Calculated properties

Ge5Si4C (Imm2), neutral V_Si defect (site 2 of 4), 50-atom cell by HSE06 hybrid DFT (remark: doubtful: the average over energy may be far from the value at the Fermi level itself, and can even change the other way) -> density of states within about 0.4 eV of the Fermi level 0.045 states/eV per atom
TlCrF6 (R-3), neutral Cr_Tl defect, 32-atom cell by DFT-LDA -> calculated widest gap near the Fermi level 0.494 eV, calculated gap between filled and empty levels 0.494 eV
Ga4As3Bi (C2), In_Ga defect (next to 2 As and 2 Bi), 1 in 24 by HSE06 hybrid DFT -> calculated gap between filled and empty levels 0.091 eV
PdNi2Al3(101) surface (P4/mmm), 11.1 Å film by HISS (remark: doubtful: it includes the strain energy of another functional's geometry) -> surface energy 2.22 J/m²
NbGeAs(100) surface (P4/nmm), 5.3 Å film by r2SCAN meta-GGA -> density of states within about 0.2 eV of the Fermi level 0.817 states/eV per atom
Sc5Bi (Cmmm), (100) surface, 4.5 Å film by HSE06 hybrid DFT -> work function 3.30 eV
Co2NiSi3(10-10) surface (P-3m1), 13.5 Å film by r2SCAN+rVV10 -> surface energy 1.57 J/m²
Ba2IrO4 (I4/mmm), C_O defect (next to 1 Ir), 1 in 20 by r2SCAN meta-GGA -> density of states within about 0.4 eV of the Fermi level 0.416 states/eV per atom
LiSb3O4Cl2(110) surface (Amm2), 7.5 Å film by PBEsol+D3 -> electron affinity 3.33 eV
RbMo3Se3 (P63/m) by DFT (PBEsol) -> volume 23.8 Å³ per atom
Sc6BiSb2Se3 (C2/m) by DFT (PBEsol) -> bulk modulus 78 GPa
Mg3Ga2SnO8 (Cm) by HISS -> calculated widest gap near the Fermi level 5.114 eV, calculated gap between filled and empty levels 5.114 eV
CuC2NH2Br, Te_Br defect in a sheet, 16.7% Te by HISS -> electron affinity 4.14 eV
Pt3Cu2 (P-3m1) by r2SCAN meta-GGA -> lattice constant a 2.717 Å, lattice constant c 10.95 Å, density 16.90 g/cm³, mean distance to the nearest neighbour 2.636 Å, shortest distance between two atoms 2.635 Å
Pt3NiCu4 (Amm2) by r2SCAN meta-GGA -> density of states within about 0.4 eV of the Fermi level 0.769 states/eV per atom, spin polarisation near the Fermi level -30.64 %, largest spin moment on one atom 0.686 μB
celestine (SrSO4) (Pnma), Se_S defect, 25% Se by DFT (PBEsol) -> calculated widest gap near the Fermi level 4.442 eV, calculated gap between filled and empty levels 4.442 eV